DFT results

| Formula | Symmetry | System | Method | Remark | Result |
|---|---|---|---|---|---|
| uncoated TiN(100) substrate | - | ordered monolayer of the carboxylic acid C12H25NO2 (R-COOH → RCOO* + ½ H2, R = 11-aminoundecyl), surface density 4.48 molecules per nm², 2 in each cell | r2SCAN+rVV10 on rev-vdW-DF2 geometries | this kind of calculation missed its lab check; such changes were mostly too negative | change in work function on coating -0.63 eV |
| HfO2:(Y,Mo) in the polar Pca2₁ phase, on 6.25% and 3.12% of cation sites respectively | - | fully relaxed, one Hf29Y2MoO64 special quasirandom structure (SQS), single-domain, x_1 along the long axis and x_3 along P, with P referenced to fluorite | r2SCAN+rVV10 | - | clamped-ion piezoelectric constant e33 0.62 C/m²; internal-strain part of the piezoelectric constant e33 -2.12 C/m²; clamped-ion elastic constant C33 447 GPa |
| bond cleavage in adsorbed MoO2I yielding MoO2* + I* on the Mo/Si termination of tetragonal MoSi2(110) | - | - | optB88-vdW//rev-vdW-DF2 | this method puts whole depositions too far uphill | reaction energy (each species adsorbed separately) 0.15 eV |
| amorphous gallium zinc oxide (Ga:Zn = 5:1 in atomic ratio) with interstitial oxygen | - | site hosting a peroxide (O₂²⁻) unit at defect charge 0, one O lying 1.92 and 2.02 Å from two Ga atoms, the other 1.99 Å from Zn and 2.05 Å from Ga | HSE06 (relaxed in HSE06) | a learned potential made the glass; not checked against measurements, and a related check on crystals missed; the RPA puts such levels lower in energy; one site in one model | transition level below conduction band (0/-2) 1.92 eV |
| adsorbed WF6 on clean GaSb(110) | - | adsorbed without dissociation, 0.63/nm² | HSE06-D3//r2SCAN+rVV10 | the same calculation in r2SCAN+rVV10 missed its lab check; the gap nearly closes, so it's sensitive to the cell and method | adsorption energy (negative if bound) -0.47 eV |
| Si at the coincidence interface of Rh(111) with Ti(0001) | - | one solute atom per 1.00 nm², matched at 16:13 surface cells, rotated by 13.9°, Ti strained by 1.6% and 1.6% | RPBE | the same calculation in r2SCAN missed its lab check; an idealized interface, with no sites tried inside the Ti; a lower structure may exist; the conductor would break within itself first | Rice-Wang change in the work of separation per solute atom (negative if embrittling) (solute on the Rh fracture surface) -0.55 eV |
| WN | Pm-3m, No. 221 | gallium dopant on a tungsten site (Ga_{W}), Δμi ≤ 0 and vacancy E_f ≥ 0 as the only bounds on the rich limits, no limits from other compounds | optB86b-vdW on r2SCAN geometries | not checked against measurements | solution energy (W-rich, Ga from bulk Ga) 2.75 eV; solution energy (N-rich, Ga from bulk Ga) 1.66 eV |
| GaAs | - | oxygen dopant on an arsenic site complexed with a silicon dopant on a gallium site (O_{As}–Si_{Ga}), charge -1, spin 1/2, about Cs symmetry, nucleus: O with 1 Si at 1.60 Å and 1 Ga at 1.95 Å, part of the defect, 2.95 Å from the atom with the most spin | hybrid DFT (HSE06) | this charge is never the stable one; rough, as it's sensitive to the k-mesh | principal ¹⁷O hyperfine value (smallest in size) -0.21 MHz; principal ¹⁷O hyperfine value (middle in size) -1.11 MHz; principal ¹⁷O hyperfine value (largest in size) -7.64 MHz; core-polarization part of the isotropic ¹⁷O hyperfine coupling 2.21 MHz |
| arsenic vacancy near the HfO2/GaAs(110) interface | - | depth 5.0 Å into GaAs from interface 1 (top GaAs(110)/HfO2 interface), bonded to 4 Ga | DFT (r2SCAN) | one site in one model; one charge is only metastable; the same calculation in HSE06 missed its lab check | transition level above valence band of GaAs (+3/+2) -0.14 eV; transition level above valence band of GaAs (+3/+1) -0.31 eV; transition level above valence band of GaAs (+2/+1) -0.48 eV |
| a-InGaZnO (In:Ga:Zn = 5:1:6) | - | Zn atom (neighbours O at 1.94, 1.98 and 2.01 Å; H at 1.71 Å; nearest metal Zn at 3.01 Å; 1.71 Å from the defect) at an O vacancy holding two H (charge +2; as one H on metal and a hydroxyl; the missing O was bonded to 4 Zn; nearest metals Zn at 1.9 Å, Zn at 1.9 Å, Zn at 2.0 Å, Zn at 2.0 Å and Ga at 3.6 Å) | DFT (r2SCAN) | such values missed their lab check; a learned potential made the glass | quadrupole coupling C_Q of ⁶⁷Zn -12.7 MHz; field-gradient asymmetry η 0.07 |
| cubic zinc-blende ZnS with 8.33% of the cations substituted by Ca | - | fully relaxed Zn44Ca4S48 supercell, one special quasi-random structure | r2SCAN+rVV10 | not checked against measurements | energy relative to the wurtzite phase -1.2 meV per formula unit |
| Sb-doped GaN (P63mc, 2.78% of N sites substituted, 1.2×10²¹ cm⁻³) | - | neutral dopants arranged periodically, fixed undoped r2SCAN cell, without spin-orbit interaction | HSE06 on r2SCAN geometries | not checked against measurements | theoretical mean energy of the third-lowest impurity band in the gap (above the valence band edge) 1.29 eV; theoretical bottom of the third-lowest impurity band in the gap (above the valence band edge) 1.14 eV; theoretical top of the third-lowest impurity band in the gap (above the valence band edge) 1.44 eV; filling of the third-lowest impurity band in the gap 100 %; share on Sb of the third-lowest impurity band in the gap 39 %; share on Sb's neighbors of the third-lowest impurity band in the gap 17 % |
| non-crystalline In-Ga oxide of metal composition In:Ga = 1:2 | - | O atom (bonded to 2 In and 1 Ga; 2.64 Å from the defect) at interstitial H (charge +1; as a hydroxyl; nearest metals Ga at 2.5 Å, Ga at 2.7 Å, Ga at 2.7 Å, In at 2.7 Å and Ga at 3.3 Å) | DFT (r2SCAN) | such values missed their lab check; a learned potential made the glass | quadrupole coupling C_Q of ¹⁷O 5.75 MHz; field-gradient asymmetry η 0.25 |
| O vacancy with added 2 H near the interface of SiO2 on Si(001) (model 2) | - | depth in Si = 0.8 Å, relative to interface 1 | hybrid DFT (HSE06) | one site in one model | net spin moment (charge state -1) 1 μB; largest Hirshfeld spin of one atom, on Si (charge state -1) 0.41 μB |
| adsorbate-free Cu(111) | - | C atom (in CH3Al; bonded to 3 H and Al) of the adsorbed product of the step AlMe2* → AlMe* + Me* (earlier: AlMe3 monomer dissociates at its bond to Me), coverage = 1.14/nm2 | r2SCAN+rVV10 | the product may have lower forms | bond length C-H 1.09 Å; bond length C-Al 1.95 Å; height above the adsorbate-free surface's top heavy atom 3.8 Å |
| TaB2 | P6/mmm, No. 191 | niobium diffusion via vacancies, Ta-site substitutional–vacancy pair, vacancy also on the Ta site | RPBE on r2SCAN geometries | not checked against measurements; activation energies built on it missed their lab check | migration barrier (within the (001) plane) 5.93 eV; upper bound on the migration barrier (in all three dimensions) 7.90 eV; top of the highest hop in which the guest moves (above the lowest guest-vacancy pair) 5.75 eV |